Calculated properties

[B3LYP-D4/C-PCM] the aqueous cleavage of the Ga-N bond of Ga(OH)2(H2O)-NHGa(OH)2(H2O) (a cluster model of GaN) by H2SO4, 3 further explicit waters, etchant at 1 mol/L, its parts already together, a path on which the metal first binds the new group (remark: this method missed its lab check; the metal has fewer neighbors than in many solids, so may react far more easily than its film; the metal may hold too few waters; ωB97M-V's barriers on metals are below measured ones; forms with a further bridge, which can be much lower, were left out): free energy difference at 25 °C between the two points that fix the ωB97M-V barrier (upper minus lower) = 70.6 kJ/mol
[B3LYP-D4/C-PCM] Si–N bond scission by aqueous HF/CH3COOH in the SiN_x model cluster Si(OH)3-N(SiH3)2, 3 additional explicit water molecules, 1 M preassociated etchant, associative pathway (remark: this method missed its lab check; ωB97M-V's Si-N barriers are far below those from measured etch rates): free energy difference at 25 °C between the two points that fix the ωB97M-V barrier (upper minus lower) = 74.7 kJ/mol
[B3LYP-D4/C-PCM] aqueous oxidation of the Ge-Ge bond of GeH(GeH3)(SiH3)-GeH3 (a cluster model of SiGe) by peracetic acid, concerted oxidation with 3 additional explicit waters, etchant concentration 1 mol L⁻¹ (remark: this method missed its lab check; B3LYP-D4 and ωB97M-V disagree, so the saddle may be misplaced; ωB97M-V's barriers for Ge and SiGe are far above those from measured etch rates): free energy difference at 25 °C between the two points that fix the ωB97M-V barrier (upper minus lower) = 122.8 kJ/mol
[B3LYP-D4/C-PCM] aqueous AlF2(H2O)-OAl(OH)2(H2O) + HCl reaction (Al–O cleavage, Al2O3 cluster model), with 3 extra waters treated explicitly, 1 mol L⁻¹ preassembled etchant, metal first coordinates the incoming group (remark: this method missed its lab check; the metal has fewer neighbors than in many solids, so may react far more easily than its film; the metal may hold too few waters; ωB97M-V's barriers on metals are below measured ones; forms with a further bridge, which can be much lower, were left out): free energy difference at 25 °C between the two points that fix the ωB97M-V barrier (upper minus lower) = 49.0 kJ/mol
[B3LYP-D4/C-PCM] HF-assisted hydrolysis of the Si–O bond in the SiO2 cluster model Si(OSiH3)2(OH)-OSiH3 in aqueous solution, with 3 extra explicit water molecules and 1 M etchant, via an associative route (remark: this method missed its lab check): free energy difference at 25 °C between the two points that fix the ωB97M-V barrier (upper minus lower) = 92.0 kJ/mol
[B3LYP-D4/C-PCM] aqueous Si(OH)2F-OSiH3 + H3PO4 reaction (Si–O cleavage, SiO2 cluster model), with 3 extra explicit water molecules and 1 M etchant, via an associative route (remark: this method missed its lab check): free energy difference at 25 °C between the two points that fix the ωB97M-V barrier (upper minus lower) = 63.3 kJ/mol
[B3LYP-D4/C-PCM] aqueous cleavage of the Si-Si bond of SiH3-SiH3 (a cluster model of silicon) by HF with HCl, explicit solvation by 3 extra waters, 1 molar etchant in preassociated form, direct channel, not via an adduct (remark: this method missed its lab check): free energy difference at 25 °C between the two points that fix the ωB97M-V barrier (upper minus lower) = 132.9 kJ/mol
[B3LYP-D4/C-PCM] the aqueous cleavage of the Si-O bond of Si(OH)2F-OSi(OH)3 (a cluster model of SiO2) by water (helped by NH4⁺), 3 further explicit waters, etchant at 1 mol/L, associative path (remark: this method missed its lab check): free energy difference at 25 °C between the two points that fix the ωB97M-V barrier (upper minus lower) = 51.3 kJ/mol
[B3LYP-D4/C-PCM] aqueous cleavage of the Si-O bond of Si(OSiH3)3-OH (a cluster model of SiO2) by OH⁻, with 3 extra explicit water molecules and 1 M etchant, via an associative route (remark: this method missed its lab check): free energy difference at 25 °C between the two points that fix the ωB97M-V barrier (upper minus lower) = 82.1 kJ/mol
[B3LYP-D4/C-PCM] H3PO4-induced splitting of the Si–N bond in a water-solvated silicon nitride cluster (Si(OH)3-NH2), with 3 extra explicit water molecules and 1 M etchant, via an associative route (remark: this method missed its lab check; ωB97M-V's Si-N barriers are far below those from measured etch rates): free energy difference at 25 °C between the two points that fix the ωB97M-V barrier (upper minus lower) = 18.1 kJ/mol
[B3LYP-D4/C-PCM] H3PO4-assisted hydrolysis of the Si–N bond in the silicon nitride cluster model Si(NHSiH3)2F-NHSiH3 in aqueous solution, with 3 extra explicit water molecules and 1 M etchant, via an associative route (remark: this method missed its lab check; ωB97M-V's Si-N barriers are far below those from measured etch rates): free energy difference at 25 °C between the two points that fix the ωB97M-V barrier (upper minus lower) = 58.3 kJ/mol
[B3LYP-D4/C-PCM] the aqueous cleavage of the Si-H bond of SiH2(GeH3)-H (a cluster model of SiGe) by water, 3 further explicit waters, in pure water, direct path with no adduct (remark: this method missed its lab check): free energy difference at 25 °C between the two points that fix the ωB97M-V barrier (upper minus lower) = 143.8 kJ/mol